Calculated properties

first transition state in the aqueous cleavage of the Ga-N bond of Ga(OH)2(H2O)-NHGa(OH)2(H2O) (a cluster model of GaN) by NH2OH (by its O), 3 further explicit waters, etchant at 1 mol/L, a path on which the metal first binds the new group; at this point: Ga-O forms by B3LYP-D4/C-PCM -> Ga–N distance to the leaving group 1.978 angstrom, magnitude of the imaginary vibrational frequency 97 cm^-1, incipient Ga–O bond length 2.774 angstrom, angle between the forming bond and the leaving-group bond 79 deg
gaseous Ga(NMe2)2, name: bis(dimethylamido)gallium by ωB97X-D3(BJ) -> center–ligand internuclear distance R(Ga–N) 1.851 angstrom, N–Ga–N valence angle 116 deg
the second transition state in the aqueous cleavage of the Ga-N bond of [Ga(OH)3-NH2]⁻ (a cluster model of GaN in an alkali) by H2O2 (keeping its O-O bond), 3 further explicit waters, etchant at 1 mol/L, a path on which the metal first binds the new group; at this point: Ga-N breaks by B3LYP-D4/C-PCM -> Ga–N distance to the leaving group 3.019 angstrom, magnitude of the imaginary vibrational frequency 118 cm^-1
metathesis reaction Ga(CH3)3(g) + SiH3N(CH3)2(g) → Ga(N(CH3)2)(CH3)2(g) + SiH3CH3(g) by ωB97X-D3(BJ) -> new Ga–N bond length in the first product 1.83 angstrom, first-product Mayer bond order for the newly created Ga–N bond 1.11, partial atomic charge (Hirshfeld) on Ga in product 1 0.51 e, length of the new silicon–carbon bond in the second reaction product 1.87 angstrom, Mayer bond order of the second product's new silicon–carbon bond 1.10, Hirshfeld charge on Si in the second product 0.31 e